Computed values

Compound & Symmetry & System & Functional & Remark & Result \\
\hline
the 180° domain wall on (10-10) in wurtzite MgS & - & the zigzag inversion boundary IDB*, at -3% biaxial strain across the polar axis & HSE06 on r²SCAN+rVV10 geometries & not checked against measurements; small changes of the gap are unreliable & theoretical band gap (of a single domain, on the supercell's k-mesh) 4.63 eV; theoretical band gap (with the walls, on the supercell's k-mesh) 4.68 eV; valence band edge relative to a single domain's -0.01 eV; conduction band edge relative to a single domain's 0.03 eV \\
monoclinic ZrO$_2$ & P2$_1$/c & vacancy–hydrogen defect pair (V$_\text{O}$–H$_\text{i}$), charge -2, spin 1/2, on the O site with 4 Zr at a mean 2.21 Å, about C1 symmetry, nucleus: Zr with 6 O at 2.08 to 2.27 Å, 3.44 Å from the atom with the most spin & r²SCAN on HSE06 geometries & hardly checked against measurements for such a metal; the orbital term is left out, and may be large; the isotropic part lacks core polarization; in a test radical the isotropic part was over 25% off the all-electron value & axial ⁹¹Zr hyperfine coupling b (A∥ = a + 2b) -6.06 MHz \\
Si(100)-(2×1) with mixed OH/H termination (one OH and one H on every dimer, all OH on a common side of the row) in which 3.4 OH/nm² have been swapped for F & - & 1.18 nm² supercell & r²SCAN+rVV10 & this method missed its lab check on level shifts & shift of the vacuum level from the unmodified surface (against the potential deep in the slab) 1.05 eV \\
4H-SiC & - & fluorine–vacancy defect pair (F$_\text{C}$–V$_\text{Si}$), on a hexagonal C lattice site and a quasi-cubic Si lattice site, total spin moment 1 μB in the 0 charge state and 0 μB in the -1 charge state & DD-r²SCAN & such values missed their lab check & emission width at 0 K (electron capture at charge 0) 0.43 eV; emission width at 0 K (hole capture at charge -1) 0.39 eV \\
ZnTe & F-43m & antiphase boundary on (110), after sliding sideways from the ideal structure, under 2% compressive biaxial strain in the plane & PBEsol on r²SCAN geometries & not checked against measurements & fault energy 1131 mJ/m² \\
rutile TiO$_2$ & - & iron on the titanium site, charge +1, spin 3/2, about C2v symmetry, nucleus: Ti with 6 O at 1.92 to 2.02 Å, 2.94 Å from the atom with the most spin, mean of 2 alike & r²SCAN on HSE06 geometries & hardly checked against measurements for such a metal; this charge is never the stable one; the ground state is unsure; in a test radical the isotropic part was over 25% off the all-electron value & isotropic ⁴⁷Ti hyperfine coupling a -3.08 MHz; axial ⁴⁷Ti hyperfine coupling b (A∥ = a + 2b) -0.46 MHz \\
bare copper(111) & - & (diisopropylamino)silane adsorbed on a full inhibitor layer of butanethiol (bound by BuSH → C4H9S* + ½ H2; 6.1 per nm²), less one molecule per cell,, 1.48 nm² supercell, gas pressure 10 Pa & transition-state theory on r²SCAN+rVV10 & not checked against measurements; with estimated vibrations & log10 of the equilibrium fractional coverage by the intact molecule, ignoring reactions (250 °C) -9.3 \\
β-Ga$_2$O$_3$ & - & nitrogen at an interstitial site, most stable geometry for each charge state & DD-r²SCAN & the supercell may bias an open shell's anisotropy; not checked against measurements & lowest principal value of the elastic dipole (positive if it expands the crystal) (charge +1, Fermi level at the valence band top) 9.1 eV; middle principal value of the elastic dipole (positive if it expands the crystal) (charge +1, Fermi level at the valence band top) 11.1 eV; highest principal value of the elastic dipole (positive if it expands the crystal) (charge +1, Fermi level at the valence band top) 22.8 eV \\
equilibrium in water between reactants [Cu(H$_2$O)$_4$]⁺ + C$_3$H$_4$N$_2$ and products [Cu(C$_3$H$_4$N$_2$)(H$_2$O)$_3$]⁺ + H$_2$O & - & ligand, in any protonation state: pyrazole & ωB97M-V/SMD//B3LYP-D4 with 12 explicit outer waters & this method missed its lab check; the method's mean absolute error on like measurements is 1.8 log units & log10 of the binding constant at 25 °C 6.8; standard Gibbs energy of reaction at 25 °C -38.7 kJ/mol \\
gaseous Ru(C6H6)(C4H6)⁺ & - & doublet, cation of: (benzene)(butadiene)ruthenium & ωB97X-D3(BJ) & - & zero-point energy 5.268 eV \\
substitutional fluorine impurity (F_O) in amorphous InGaZnO$_4$ prepared by melt quenching at 270 K/ps & - & O site, pre-defect bonds 1.90/2.04 Å to Ga and 2.12/2.30 Å to In, E$_F$ = E$_C$, vs. ½F$_2$ and ½O$_2$ & DD-PBE0 & a learned potential made the glass; not checked against measurements; one site in one model & formation energy (charge +1) -0.42 eV; formation energy (charge -1) 0.64 eV \\
amorphous oxide with a metal composition of In:Ga:Zn = 1:1:4 & - & O atom (bonded to 1 Ga and 3 Zn; 3.19 Å from the defect) at an O vacancy (charge 0; the missing O was bonded to 1 Ga and 2 Zn; nearest metals Zn at 1.5 Å, Ga at 1.6 Å, Zn at 1.8 Å, Zn at 3.4 Å and In at 3.6 Å) & r2SCAN & such values missed their lab check; a learned potential made the glass & quadrupole coupling C_Q of ¹⁷O 2.34 MHz; field-gradient asymmetry η 0.31 \\
the gas-phase dissociation WOF4(OMe2)⁺ (in loosely held pieces) → WF4(OMe2)⁺ + O & - & - & ωB97M-V//ωB97X-D3(BJ) & not checked against measurements & dissociation energy at 0 K 4.00 eV \\
bixbyite In$_2$O$_3$ & - & carbon interstitial migration, path: the lowest for long-range travel, charge +4 & r2SCAN & a rival form or path lies close; not checked against measurements & lowest principal value of the saddle's elastic dipole less the ground state's orientation average (positive if it expands the crystal) -9.3 eV; middle principal value of the saddle's elastic dipole less the ground state's orientation average (positive if it expands the crystal) 1.4 eV; highest principal value of the saddle's elastic dipole less the ground state's orientation average (positive if it expands the crystal) 4.2 eV \\
zinc-blende InP & F-43m & Nb on In's site & HSE06 & less sure for a partly filled d or f shell & transition level above valence band (+1/0) 0.60 eV; transition level below conduction band (+1/0) 0.81 eV \\
gaseous BMe2(OH) & - & name: hydroxydimethylborane & ωB97M-V without VV10//ωB97X-D3(BJ) & - & dipole moment 1.39 D \\
B2 NiAl & Pm$\bar{3}$m & cobalt on the aluminum site & PBEsol & not checked against measurements & relaxation volume -2.9 Å³; local moment on the solute 1.2 μB; change in the total moment from the defect 1.5 μB; slope of the formation energy with tensile biaxial strain in the (001) plane 22 meV/%; slope of the formation energy with tensile strain under uniaxial stress along [100] 7 meV/% \\
TiBr4 adsorbed on bare Rh(111) & - & coverage 1.01 per nm², intact & rev-vdW-DF2 & partly dissociated, with a bond stretched by over 18% & shortest bond from adsorbate Ti to surface Rh 2.21 Å \\
diamond-cubic Ge & Fd$\bar{3}$m & aluminum at an interstitial site, lowest-energy structure on the migration pathway & PBEsol & the same calculation in r2SCAN missed its lab check & relaxation volume (charge +1, Fermi level at the valence band top) 22.5 Å³; relaxation volume (charge +1, Fermi level at the conduction band bottom) 29.6 Å³ \\
NiSi & Pnma & (201) facet, outer planes as cut: Si/Ni/Ni/Si at depths of 0.0/0.1/0.9/1.0 Å, axes: 5.2 × 3.4 × 5.6 Å & optB88-vdW//rev-vdW-DF2 & not checked against measurements & surface energy 2.12 J/m2 \\
interstitial O in amorphous In-Ga-Zn oxide (In:Ga:Zn = 4:1:1) & - & at a site where it rests at charge 0 as a peroxide ion, with O bonded to In at 2.32 Å, In at 2.35 Å, Zn at 2.49 Å, and O bonded to In at 2.24 Å, In at 2.27 Å, In at 2.62 Å, Fermi level at the conduction band minimum, against ½O2 & DD-PBE0 & a learned potential made the glass; not checked against measurements, and a related check on crystals missed; one site in one model; includes a lasting rearrangement of the glass & formation energy (charge 0) 0.51 eV; formation energy (charge -2) -1.32 eV \\
a free-standing (010) film of 8 cation layers cut from polar orthorhombic (Pca21) Hf0.5Zr0.5O2 & - & polar axis c, Hf and Zr in alternate planes, with 2 H2O taken up on each face per 27 Å² cell & r²SCAN+rVV10 & not checked against measurements & effective coordination number in cation layer 1 (counted from the surface, mean of both faces) 6.8; effective coordination number in cation layer 2 (counted from the surface, mean of both faces) 6.8; effective coordination number in cation layer 3 (counted from the surface, mean of both faces) 6.8; effective coordination number in cation layer 4 (counted from the surface, mean of both faces) 6.8 \\
excess hydrogen atom in a-Ti$_{37}$Al$_{27}$C$_{36}$ & - & one simulated sample, most stable site, local environment of Ti at 1.92, 1.99, 2.03 and 2.22 Å, neglecting zero-point motion & r2SCAN & not checked against measurements; a learned potential made the glass & solution energy at the most stable site (per atom, from H2 gas) -0.32 eV \\
Mo & Im-3m & r2SCAN structure & HSE06 & - & mean Fermi velocity 10.7 ×10⁵ m/s \\